* Mn4Al5Si3 in P4mm, #99: r2SCAN E_form -0.25 eV/atom
* Th6IrAl2 in I4/m, #87: PBE E_form -0.36 eV/atom
* CaZrNb2N4 in Pnnm: r2SCAN E_form -1.56 eV/atom
* KSr2BiTe4 in P4/mmm, #123: r2SCAN E_form -1.24 eV/atom